r²SCAN gives tetragonal CaCu6Ge2 (P4/mmm, tetragonal) a density of 7.10 g/cm³, an energy above competing phases of 48 meV/atom, a cohesive energy of 3.87 eV/atom and a states at Fermi level of 0.28 per eV per atom.
r2SCAN+U gives Sr2Cu(SeO3)3 (P-1) a density of 4.59 g/cm³ and an energy above competing phases of 3 meV/atom.
r²SCAN gives tetragonal CdZnSi2P4 (I-42m, tetragonal) a density of 3.72 g/cm³, an energy above competing phases of 86 meV/atom and a cohesive energy of 3.44 eV/atom.
r²SCAN gives KCuTiSe3 (P21/m) a density of 4.57 g/cm³, an energy above competing phases of 6 meV/atom and a cohesive energy of 3.99 eV/atom.
r²SCAN gives delta1-LiZnPO4 a density of 3.35 g/cm³, an energy above competing phases of -21 meV/atom and a cohesive energy of 4.86 eV/atom.
r2SCAN+rVV10 gives tetragonal YNi2Ge2 (I4/mmm, tetragonal) a density of 7.42 g/cm³, an energy above competing phases of -42 meV/atom, a cohesive energy of 5.19 eV/atom and a states at Fermi level of 0.61 per eV per atom.
r2SCAN+rVV10 predicts that CuSbTe2 (Pnma) has a density of 6.40 g/cm³, an energy above competing phases of 22 meV/atom and a cohesive energy of 3.07 eV/atom.
r²SCAN gives B1 NbC a density of 7.74 g/cm³, an energy above competing phases of 7 meV/atom, a cohesive energy of 7.66 eV/atom and a states at Fermi level of 0.35 per eV per atom. Experiment gives it a density of 7.8 g/cm³ (298 K) and a cohesive energy of 1570 kJ/mol (B1).